DFT results

DFT-r2SCAN predicts that Sr2Pd4CuP3 [P-4m2] has an occupation n_4d per Pd atom of 9.3, an occupied Pd 4d band centre relative to EF of -3.57 eV, an occupation n_3d per Cu atom of 9.8, an occupied Cu 3d band centre relative to EF of -2.55 eV, an occupation n_3p per P atom of 4.0 and an occupied P 3p band centre relative to EF of -3.76 eV. r2SCAN+rVV10 predicts that BaSrZnTe3 [Pnma] has an occupation n_5p per Ba atom of 6.0, a DOS-weighted average of E − E_VBM over occupied Ba 5p states of -13.13 eV, an occupation n_3d per Zn atom of 10, a DOS-weighted average of E − E_VBM over occupied Zn 3d states of -6.79 eV, an occupation n_5s per Te atom of 1.9 and a DOS-weighted average of E − E_VBM over occupied Te 5s states of -10.25 eV. DFT-r2SCAN predicts that tetragonal HfZrRh intermetallic [P4/mmm] has an occupation n_5d per Hf atom of 2.9, an occupied Hf 5d band centre relative to EF of -1.99 eV, an occupation n_4d per Zr atom of 3.0, an occupied Zr 4d band centre relative to EF of -1.86 eV, an occupation n_4d per Rh atom of 8.3 and an occupied Rh 4d band centre relative to EF of -3.09 eV. DFT-r2SCAN gives cubic LaSc3Fe intermetallic [Pm-3m] an occupation n_3d per Fe atom of 7.1 and an occupied Fe 3d band centre relative to EF of -1.62 eV. r2SCAN+U+rVV10 predicts that KAg2CuCl6 [P1] has an occupation n_3p per K atom of 6.0, an occupied K 3p band centre relative to EF of -12.43 eV, an occupation n_4d per Ag atom of 9.7, an occupied Ag 4d band centre relative to EF of -2.88 eV, an occupation n_3d per Cu atom of 9.3 and an occupied Cu 3d band centre relative to EF of -4.08 eV. r2SCAN+rVV10 predicts that Ba4AuTe3 [Pmmm] has an occupation n_5p per Ba atom of 6.0, an occupied Ba 5p band centre relative to EF of -14.55 eV, an occupation n_5d per Au atom of 9.9, an occupied Au 5d band centre relative to EF of -4.72 eV, an occupation n_5s per Te atom of 1.9 and an occupied Te 5s band centre relative to EF of -11.36 eV. DFT-r2SCAN gives rhombohedral silver titanium fluoride (Ag6TiF12) [R-3] an occupation n_4d per Ag atom of 9.7, an occupied Ag 4d band centre relative to EF of -1.72 eV, an occupation n_3d per Ti atom of 1.7, an occupied Ti 3d band centre relative to EF of -5.76 eV, an occupation n_2p per F atom of 5.6 and an occupied F 2p band centre relative to EF of -4.45 eV. r2SCAN+U gives K8Co3O8 [C2/m] an occupation n_3p per K atom of 6.0, a DOS-weighted average of E − E_VBM over occupied K 3p states of -12.87 eV, an occupation n_3d per Co atom of 7.0, a DOS-weighted average of E − E_VBM over occupied Co 3d states of -4.28 eV, an occupation n_2p per O atom of 5.2 and a DOS-weighted average of E − E_VBM over occupied O 2p states of -1.93 eV.